Ir₃Rh₁₅Al₁₆Ga₂ (P1), middle one of the dopant pairs; r2SCAN meta-GGA; mean density of states in a window of roughly ±0.4 eV centred on E_F 0.331 states/eV per atom; pairwise interaction energy ΔE_int (positive = repulsive) -0.038 eV
UNi₂P₂ (I4/mmm), Cu_Ni, 1 out of 10; r2SCAN meta-GGA; mean density of states in a window of roughly ±0.4 eV centred on E_F 0.771 states/eV per atom; spin polarisation of the electronic states near the Fermi level 28.74 %; net spin magnetic moment per cell 12.67 μ_B; maximum site-projected spin moment 2.182 μ_B
Sc₄SiTe₃ (I4/mmm); HSE06 hybrid DFT; mean density of states in a window of roughly ±0.4 eV centred on E_F 0.367 states/eV per atom
Zr₄TaN₄ (I4/m); optPBE-vdW; mean density of states in a window of roughly ±0.4 eV centred on E_F 0.333 states/eV per atom
Ti₂Ag (I4/mmm), Ta_Ag, 1 out of 9; r2SCAN meta-GGA; mean density of states in a window of roughly ±0.4 eV centred on E_F 0.750 states/eV per atom
CaNi4Ga8 (C2/m), Zn substituting for Ni, 1 in 8; r2SCAN meta-GGA; mean density of states in a window of roughly ±0.4 eV centred on E_F 0.321 states/eV per atom
HfPd9Sn2 (P4/mmm), As substituting for Sn, 1 in 4; HSE06 hybrid DFT; mean density of states in a window of roughly ±0.4 eV centred on E_F 0.224 states/eV per atom
A15 Nb₃Ga; DFT (PBEsol); mean density of states in a window of roughly ±0.4 eV centred on E_F 1.269 states/eV per atom
Ti₂Rh (I4/mmm), Ga_Rh, 1 out of 9; DFT-LDA; mean density of states in a window of roughly ±0.4 eV centred on E_F 0.644 states/eV per atom
OsInO4 (P21/c); r2SCAN meta-GGA; mean density of states in a window of roughly ±0.4 eV centred on E_F 0.292 states/eV per atom; spin polarisation of the electronic states near the Fermi level 1.97 %; maximum site-projected spin moment 1.779 μ_B
Ta₂NiAl₃ (R3̄m), Pb_Al, 1 out of 12; optPBE-vdW; mean density of states in a window of roughly ±0.4 eV centred on E_F 0.513 states/eV per atom
SrLaRh2N2 (P-4m2), neutral N interstitial, 24-atom cell; r²SCAN-L; mean density of states in a window of roughly ±0.4 eV centred on E_F 0.466 states/eV per atom
Sn5Ge2Si5 (Pm); BEEF-vdW; mean density of states in a window of roughly ±0.4 eV centred on E_F 0.110 states/eV per atom
NiAg₂Al₅ (R3m); DFT (PBEsol); mean density of states in a window of roughly ±0.4 eV centred on E_F 0.430 states/eV per atom
Ca₄Pd₄AsP₃ (Fmm2); SOGGA; mean density of states in a window of roughly ±0.4 eV centred on E_F 0.442 states/eV per atom
Mg2RuPt9 (P4/mmm); r2SCAN meta-GGA; mean density of states in a window of roughly ±0.4 eV centred on E_F 0.914 states/eV per atom